First-principles data

1. CsCl-type ruthenium monosilicide in Pm3̄m: PW91 DOS near EF (about ±0.2 eV) 0.132 states/eV per atom
2. RhAuPb₄ in I422: DFT-PBE DOS near EF (about ±0.2 eV) 0.511 states/eV per atom
3. Hg2CuTi-type Mn₂CoGe, +1% uniaxial strain along [001]: DFT-PBEsol (remark: doubtful) DOS near EF (about ±0.2 eV) 0.833 states/eV per atom, mean magnitude of the group velocity on the Fermi surface 1.232 10⁵ m/s, near-EF spin polarization 96.77 %, maximum spin magnetic moment on a single atom 2.652 μB, energy difference ΔE with respect to the unstrained lattice 0.363 meV/atom, stress along the uniaxial loading direction (positive for tension) 1.160 GPa
4. OsFe₅Pt₂ in Cmmm: DFT-r2SCAN DOS near EF (about ±0.2 eV) 1.081 states/eV per atom, near-EF spin polarization -23.68 %, maximum spin magnetic moment on a single atom 3.045 μB
5. CoCuAl2 in Fm-3m: DFT-PBE DOS near EF (about ±0.2 eV) 0.535 states/eV per atom, mean magnitude of the group velocity on the Fermi surface 5.394 10⁵ m/s, Hill shear modulus 63.30 GPa, VRH-averaged elastic modulus E 166.2 GPa, C11 184.8 GPa, C12 130.2 GPa
6. TlInSe₃ in R3m: DFT (LDA) (remark: doubtful) DOS near EF (about ±0.2 eV) 0.215 states/eV per atom
7. Ga₃SbN₄ in P4̄3m, on the lattice of Ga3AlN4: r2SCAN+D3(BJ) DOS near EF (about ±0.2 eV) 0.336 states/eV per atom
8. B1 tantalum(IV) carbide: MS2 DOS near EF (about ±0.2 eV) 0.303 states/eV per atom, mean magnitude of the group velocity on the Fermi surface 10.01 10⁵ m/s, Hill shear modulus 231.4 GPa, VRH-averaged elastic modulus E 568.4 GPa, C11 785.8 GPa, C12 129.9 GPa; vs measured: shear modulus = 220 GPa (B1, 300 K), Young's modulus = 550 GPa, C11 = 595 GPa (B1, single crystal, ultrasonics), C12 = 150 GPa (B1, single crystal, neutron data)
9. rock-salt LaS in Fm-3m: DFT-PBEsol DOS near EF (about ±0.2 eV) 0.585 states/eV per atom, mean magnitude of the group velocity on the Fermi surface 6.803 10⁵ m/s
10. palladium disulfide in P6₃/mmc: optB86b-vdW (remark: doubtful) DOS near EF (about ±0.2 eV) 0.309 states/eV per atom
11. HfLiGe in I4/mmm: DFT-PBEsol DOS near EF (about ±0.2 eV) 0.357 states/eV per atom
12. Co2PtNi in Cmmm: vdW-DF-C09 DOS near EF (about ±0.2 eV) 1.125 states/eV per atom, mean magnitude of the group velocity on the Fermi surface 3.195 10⁵ m/s, near-EF spin polarization -66.79 %, maximum spin magnetic moment on a single atom 1.632 μB